compound & symmetry & method & result \\
\hline
ScAg2Zn2 & Cm & DFT (r2SCAN) & ρλ along the worst axis 20.7 ×10⁻¹⁶ Ω m² \\
K$_{4}$AmO$_{4}$ & C2/m & DFT (r2SCAN) & E$_{f}$ -1.92 eV atom⁻¹ \\
SmPdIn & P-62m & DFT (r2SCAN) & absorption cross section per unit volume of a small sphere in water from 400 to 700 nm 16 μm²/μm³; absorption cross section per unit volume of a small sphere in water from 700 to 1350 nm 6.4 μm²/μm³ \\
Ca$_{3}$Co(CN)$_{3}$ & P6$_{3}$/m & DFT (r2SCAN) & mean Bader atomic volume of calcium 13.4 Å^3; mean Bader atomic volume of cobalt 19.3 Å^3; mean Bader atomic volume of carbon 11.6 Å^3; mean Bader atomic volume of nitrogen 19.0 Å^3 \\
C$_{12}$H$_{14}$Br$_{2}$I$_{4}$N$_{2}$Pb & P2$_{1}$/c & r2SCAN+rVV10 & electron band mass 0.51 mₑ \\
BaCuOsO$_{6}$ & C2 & DFT (r2SCAN) & electron band mass 5.70 mₑ \\
Ge$_{4}$SiSe$_{6}$ & Cc & r2SCAN+rVV10 & calculated electronic band gap 1.32 eV \\
Sc$_{2}$ZnSi & P2$_{1}$/m & DFT (r2SCAN) & mean Bader atomic volume of scandium 12.3 Å^3; mean Bader atomic volume of zinc 23.8 Å^3; mean Bader atomic volume of silicon 27.4 Å^3 \\
AcCmZr$_{2}$O$_{7}$ & Imma & hybrid DFT (HSE06) & calculated electronic band gap 4.75 eV \\
RhPd$_{2}$In$_{4}$ & I4/mmm & DFT (r2SCAN) & E$_{f}$ -0.47 eV atom⁻¹ \\
SrMoO$_{4}$ & C2/m & hybrid DFT (HSE06) & calculated electronic band gap 5.64 eV \\
Sc$_{2}$AuGe & P2$_{1}$/m & DFT (r2SCAN) & imaginary part of the dielectric constant due to interband transitions at 3 eV 10; imaginary part of the dielectric constant due to interband transitions at 5 eV 10 \\